We ran DFT (r2SCAN) on a Zn atom (bonded to 5 O; to 4 O without the defect; 2.75 Å from the defect) at interstitial H (charge +1; as a hydroxyl; nearest metals In at 2.5 Å, Ga at 2.6 Å, Ga at 2.7 Å, Zn at 2.7 Å and In at 3.0 Å) in amorphous InGaZnO4 (a-InGaZnO4) (remark: not checked against measurements; a learned potential made the glass; without the cell's charged background, about 0.2 eV higher per unit of positive charge; with the core hole its sign may differ) and found that its initial-state Zn 1s binding energy relative to the average for zinc in the defect-free film is -0.24 eV and its initial-state chemical shift of the Zn 1s XPS binding energy from the same atom's defect-free value is 0.29 eV. When Ga on Si's site in α-quartz SiO2 (P3221) (net spin 1 μB at charge 0 and 0 μB at charge -1) is calculated with DFT (r2SCAN) (remark: such values missed their lab check), the energy of the effective phonon mode at charge 0, 1D configuration coordinate for the 0/-1 transition is 37 meV, the reorganization energy in charge state -1, from the optimized geometry of charge state 0 is 0.60 eV, the Huang–Rhys factor on the q = -1 potential energy surface, starting from the q = 0 structure is 9.0, the energy of the effective phonon mode at charge -1, 1D configuration coordinate for the 0/-1 transition is 43 meV and the spectral width of the emission at T = 0 K (e⁻ capture, initial q = 0) is 0.55 eV. We ran RPBE//rev-vdW-DF2 on the surface reaction PF2_ads → PF_ads + F_ads on single-crystal Mo(110) (remark: not checked against measurements) and found that its reaction energy at infinite separation of the adsorbed species is -1.13 eV. When the reaction Ru(EtCp)(dmpd)* → Ru(cyclo[C(CHCH3)CHCHCHCH])(dmpd)* + H* on Ru(0001) precovered with 7.5 NH per nm² (1.59 nm² cell, dmpd: 2,4-dimethylpentadienyl) is calculated with harmonic transition-state theory on RPBE//rev-vdW-DF2 (remark: any barrier to entering the layer is left out; may be too fast, as any rise to the separated fragments isn't counted), the decadic logarithm of the reactive sticking coefficient at 300 °C in the absence of blocking by the layer is -23.9.